{"compound": "AlH2Br* dissociation to AlH2* + Br* at the (110) surface of tungsten", "method": "r²SCAN+rVV10//rev-vdW-DF2", "remark": "the same calculation in rev-vdW-DF2 missed its lab check", "forward barrier Ea,fwd, referenced to the adsorbed reactant [eV]": 0.50, "ETS − E(gas-phase reactant) [eV]": -3.39}
{"compound": "Aurivillius-phase SrBi2Ta2O9", "space_group": "Cmc21", "system": "interstitial F", "method": "DD-RSH-CAM", "remark": "the guest may have taken a host atom's site; this charge state isn't settled", "shortest F–Ta separation, defect charge +5 [angstrom]": 1.98, "shortest F–Ta separation, defect charge +4 [angstrom]": 1.96, "shortest F–Ta separation, defect charge +1 [angstrom]": 2.15}
{"compound": "zinc-blende GaP", "space_group": "F-43m", "system": "Rh on Ga's site, net spin 3 μB at charge -1 and 2 μB at charge -2", "method": "HISS", "remark": "this method missed its lab check", "(-/2-) defect level above the top of the valence band [eV]": 2.06, "(-/2-) defect level below the bottom of the conduction band [eV]": 0.48}
{"compound": "elementary step SiH2N(C(CH3)(NCH3))(CH3)* → SiH2* + Me-amd* on Ni/Si-terminated NiSi(010), axis setting b < a < c", "system": "Me-amd: N,N'-dimethylacetamidinate", "method": "harmonic transition-state theory on RPBE//rev-vdW-DF2", "log10(kf/s⁻¹) at 200 °C": 9.1, "log10(kf/s⁻¹) at 300 °C": 9.8, "log10(kf/s⁻¹) at 400 °C": 10.3, "log10 of the site-normalized backward rate constant in s⁻¹ at unit coverages, 300 °C": -0.5}
{"compound": "hydroxylated (010) surface of β-Ga2O3 with OH densities of 5.8 nm⁻² (terminal) and 5.8 nm⁻² (bridging)", "system": "F atom (bonded to Ga of the surface; accepting an H bond from O) of reacted HF (split into F (on Ga) and H2O (with OH from the slab, with no bond to the surface)), coverage 0.73 per nm²", "method": "r²SCAN ΔSCF on r²SCAN+rVV10 geometries", "remark": "not checked against measurements; other products may be lower", "F 1s core-level shift (CLS) from the line of F bound to H in gas-phase HF [eV]": -4.92, "initial-state contribution to the fluorine 1s chemical shift from fluorine bonded to hydrogen in HF vapour [eV]": -1.50, "electronic relaxation part of the fluorine 1s XPS shift, referenced to F attached to H in HF vapour [eV]": -3.42}
{"compound": "(111)-oriented CaTiO3/CaHfO3 perovskite superlattice", "system": "1 and 1 cation planes in turn, stress-free, space group P21/c, pseudocubic axes a ≤ b ≤ c", "method": "DFT (LDA)", "remark": "not checked against measurements", "cell length a [angstrom]": 3.845, "length of lattice vector b [angstrom]": 3.860, "c-axis lattice constant [angstrom]": 3.860, "volume per f.u. [Å³]": 57.26, "⟨B–X–B⟩ angle (B = octahedral cation, X = bridging anion) [degrees]": 148.6, "largest departure of a unit-cell angle from 90° [degrees]": 1.7}
{"compound": "alpha-alumina", "system": "Y-Zn pair (YAl–ZnAl), charge -1, atom: Y with 6 O at 2.04 to 2.33 Å, part of the defect", "method": "PBEsol ΔSCF on r²SCAN geometries", "remark": "such values missed their lab check, which had only other elements", "Y 3d BE shift referenced to the yttrium-on-aluminum defect with charge 0 [eV]": -0.52}
{"compound": "a 6-atom W cluster on bare NiAl(110)", "system": "lowest form found, unreacted with the surface", "method": "r²SCAN+rVV10", "remark": "this method missed its lab check; a larger cell may hold a lower, longer shape; rests on an intact structure that is metastable against reacting with the surface", "energy required to detach a single atom from the cluster onto the bare surface as an isolated adatom [eV]": 2.43}
{"compound": "hydroxylated (-111) face of monoclinic-phase HfO2 bearing 2.3 terminal and 2.3 bridging OH groups per square nanometer", "system": "Hf atom (in C6H17HfN3; bonded to 3 N and C, and to 2 O of the surface) of the adsorbed product of the step O-Hf(NMe2)3* + O → O-Hf(NMe2)2(NMeCH2)* + OH (earlier: Hf(NMe2)4 binds at O-H and loses NMe2 as HNMe2), coverage 0.76 per nm²", "method": "r²SCAN ΔSCF on r²SCAN+rVV10 geometries", "remark": "its lab check passed, but had no case like this; the product may have lower forms; less sure for a transition metal in a compound", "binding energy offset of the hafnium 4f7/2 photoemission peak from the substrate's own peak [eV]": -0.74, "initial-state contribution to the Hf 4f7/2 core-level shift relative to the substrate peak [eV]": -0.70, "final-state contribution to the Hf 4f7/2 core-level shift relative to the substrate peak [eV]": -0.04}
{"compound": "hexagonal boron nitride", "system": "Be-C pair (BeB–CB), at the measured lattice, charge 0, atom: Be with 3 N at 1.53 to 1.59 Å, part of the defect", "method": "PBEsol ΔSCF on r²SCAN geometries", "remark": "such values missed their lab check, which had only other elements", "Be 1s BE shift referenced to the beryllium-on-boron defect with charge -1 [eV]": 1.39}
{"compound": "α-cristobalite SiO2(101) surface with 4.9 single silanol groups/nm²", "system": "reaction O-H* + Si2Cl6 + NH3 → O-Si(SiCl3)Cl2* + NH3·HCl (first ligand exchange; SiCl3 = trichlorosilyl), 1.63 nm² cell", "method": "r²SCAN+rVV10", "remark": "the saddle covers only part of the step", "Hirshfeld atomic charge q of the N reaction center at the transition state [e]": -0.18}
{"compound": "monoclinic zirconia", "system": "As-for-Zr substitution (AsZr), net spin 1 μB at charge 0 and 0 μB at charge -1", "method": "HISS", "remark": "one charge is never the lowest (negative U); such barriers missed their lab check, and real ones can be far lower", "classical e⁻ capture barrier (CCD curve crossing, q_initial = 0) [eV]": 0.80, "Marcus activation energy for electron capture by the defect in charge state 0 [eV]": 1.18}
{"compound": "otherwise H-terminated Ge(001)-(2×1)", "system": "reaction PHC(CH3)3* → PH2* + CH2C(CH3)2(g) (β-hydride elimination; the group's β H atom goes to the P atom that bore the alkyl) at the two atoms of one dimer (Ge-PHC(CH3)3 and Ge-H), 2.56 nm² cell", "method": "rev-vdW-DF2//r²SCAN+rVV10", "remark": "not checked against measurements; a lower path may exist; its electronic state is in doubt", "ΔE‡ [eV]": 2.45, "reverse barrier height with respect to the products in their adsorbed state [eV]": 1.49}
{"compound": "clean Pt(111) surface", "system": "C atom (in C2H5; bonded to 3 H and C) of the adsorbed product of the step ZnEt2 → ZnEt* + Et*, coverage 0.94 per nm²", "method": "r²SCAN+rVV10", "remark": "the program warned about the relaxation's electronic state; the product may have lower forms", "d_min(C–H) [angstrom]": 1.09, "d_max(C–H) [angstrom]": 1.10, "carbon–carbon bond length [angstrom]": 1.51, "Δz above the uppermost heavy atom of the adsorbate-free surface [angstrom]": 3.0}
{"compound": "octafluorocyclobutane adsorbed on GaN(0001), with NH2 on three in four of the top Ga atoms and NH3 on the rest", "system": "coverage 0.95 per nm², intact", "method": "r²SCAN+rVV10", "remark": "the slab has an unscreened polarization field", "surface deformation energy [eV]": 0.00, "adsorbate distortion energy [eV]": 0.01, "interaction energy between the deformed adsorbate and the deformed surface [eV]": -0.41, "change in nonlocal dispersion energy on adsorption [eV]": -0.27}
{"compound": "bixbyite indium oxide", "system": "Mg-Ti pair (MgIn–TiIn), charge +1, spin 1/2, on the In site with 6 O at a mean 2.18 Å and the In site with 6 O at a mean 2.19 Å, about C1 symmetry, nucleus: In with 5 O at 2.10 to 2.20 Å, 2.63 Å from the atom with the most spin", "method": "PBEsol on HSE06 geometries", "remark": "a lower, rearranged state exists", "e²Qq/h of ¹¹⁵In [MHz]": 159, "Voronoi spin population of the atom [electrons]": 0.001}